1. low-density a-InGaZnO₄ model with ρ = 5.24 g·cm⁻³, O atom (of a hydroxyl; neighbours Ga at 1.93 Å (which has 3 O), In at 2.09 Å (5 O), In at 2.62 Å (6 O); H at 1.012 Å; 1.01 Å from the defect) at interstitial H (charge -1; as a hydroxyl; nearest metals Ga at 2.5 Å, In at 2.6 Å, In at 2.8 Å, In at 2.8 Å and In at 3.1 Å): HSE06 ΔSCF on r2SCAN geometries (remark: a learned potential made the glass; metals trap two of the electrons, and in HSE06 such forms are almost never as stable as charge +1; without the cell's charged background, about 0.2 eV higher per unit of positive charge) O 1s BE shift vs. mean O BE of the defect-free film 1.19 eV